First-principles data

Formula	Theory	Remark	Result
a single Ru adatom on monolayer h-BN	r²SCAN+rVV10	-	shortest adatom–N bond length at the saddle point of the hop with the lowest activation energy 2.17 Å; perpendicular height at the transition state for the most favourable hop, referenced to the clean surface's highest atom 2.02 Å; Bader charge in the transition state (TS) of the easiest hop 0.18 e; unsigned Hirshfeld spin moment of the adatom in the transition state for the easiest hop 1.86 μ_B
single Rh adatom on clean ZrN(100)	r²SCAN+rVV10	the program warned about an electronic state	nearest-neighbour distance to N at the preferred adsorption site 1.94 Å; height h at the preferred adsorption site, above the top atom of the clean surface 1.70 Å; Bader charge q in the most favorable site -0.71 e; unsigned Hirshfeld spin moment of the adatom in its ground-state adsorption site 0.00 μ_B
single O atom adsorbed on the pristine β-Si₃N₄(0001) surface	r²SCAN+rVV10	the surface is metastable, as it has a lower form	nearest-neighbour distance to N at the preferred adsorption site 1.61 Å; height h at the preferred adsorption site, above the top atom of the clean surface 0.60 Å; Bader charge q in the most favorable site -0.95 e; unsigned Hirshfeld spin moment of the adatom in its ground-state adsorption site 0.00 μ_B
a single Al adatom on θ-TaN(0001), with a full layer of NH in the places of the next N	rev-vdW-DF2	an idealized termination	shortest adatom–N bond length at the saddle point of the hop with the lowest activation energy 2.14 Å; perpendicular height at the transition state for the most favourable hop, referenced to the clean surface's highest atom 0.43 Å; Bader charge in the transition state (TS) of the easiest hop 1.00 e; unsigned Hirshfeld spin moment of the adatom in the transition state for the easiest hop 0.00 μ_B
single C adatom on clean GaN(101̄0)	r²SCAN+rVV10	the adatom is metastable, as it's lower once it enters or rearranges the surface	nearest-neighbour distance to N at the preferred adsorption site 1.19 Å; height h at the preferred adsorption site, above the top atom of the clean surface 1.04 Å; Bader charge q in the most favorable site 0.83 e; unsigned Hirshfeld spin moment of the adatom in its ground-state adsorption site 0.00 μ_B
single N adatom on clean AlN(101̄0)	r²SCAN+rVV10	-	nearest-neighbour distance to N at the preferred adsorption site 1.47 Å; height h at the preferred adsorption site, above the top atom of the clean surface 1.29 Å; Bader charge q in the most favorable site -0.77 e; unsigned Hirshfeld spin moment of the adatom in its ground-state adsorption site 0.74 μ_B
a single Mo adatom on Cu(111) with a quarter monolayer of N	r²SCAN+rVV10	the added element's arrangement is assumed	shortest adatom–N bond length at the saddle point of the hop with the lowest activation energy 1.78 Å; perpendicular height at the transition state for the most favourable hop, referenced to the clean surface's highest atom 1.36 Å; Bader charge in the transition state (TS) of the easiest hop 1.39 e; unsigned Hirshfeld spin moment of the adatom in the transition state for the easiest hop 1.56 μ_B
a single W adatom on bare TiN(100)	r²SCAN+rVV10	the program warned about an electronic state	nearest-neighbour distance to N at the preferred adsorption site 1.89 Å; height h at the preferred adsorption site, above the top atom of the clean surface 1.72 Å; Bader charge q in the most favorable site -0.21 e; unsigned Hirshfeld spin moment of the adatom in its ground-state adsorption site 0.97 μ_B